DFT results

| compound | system | functional | remark | nuclear quadrupole coupling constant C_Q of ⁷¹Ga [MHz] | quadrupolar asymmetry parameter η<sub>Q</sub> |
|---|---|---|---|---|---|
| amorphous InGaZnO4 (cooled at 270 K/ps) | Ga atom (with a share of the trapped electrons; neighbours O at 1.85, 1.92 and 1.95 Å; nearest metal In at 2.62 Å; 2.16 Å from the defect) at an O vacancy holding one H (charge -1; as H on metal; the missing O was bonded to 1 In, 1 Ga and 2 Zn; nearest metals Zn at 1.8 Å, In at 2.0 Å, Ga at 2.2 Å, Zn at 2.3 Å and In at 3.4 Å) | r2SCAN | such values missed their lab check; a learned potential made the glass; it may ionize in a larger cell; metals trap two of the electrons, and in HSE06 such forms are almost never as stable as charge +1; includes a lasting rearrangement of the glass | 17.6 | 0.63 |